Calculated properties

diamond cubic Si (Fd-3m), Al on Si's site next to interstitial C, charge 0, spin 1/2, about C2v symmetry, nucleus: Si with 4 Si at 2.36 to 2.37 Å, 4.95 Å from the atom with the most spin, mean of 4 alike
functional: HSE06
remark: the isotropic part lacks core polarization
isotropic hyperfine constant a(²⁹Si): -4.47 MHz
axial spin-dipolar term b of the ²⁹Si A-tensor (A∥ = a_iso + 2b): -0.21 MHz

4H-SiC, Mg dopant on a Si site next to a vacant C site, 4H polytype, charge +1, spin 1/2, on the hexagonal site of Si and the quasi-cubic site of C, about C1 symmetry, nucleus: Si with 4 C at 1.86 to 1.89 Å, 1.86 Å from the atom with the most spin
functional: PBEsol on HSE06 geometries
remark: the isotropic part lacks core polarization
isotropic hyperfine constant a(²⁹Si): 15.3 MHz
axial spin-dipolar term b of the ²⁹Si A-tensor (A∥ = a_iso + 2b): 0.04 MHz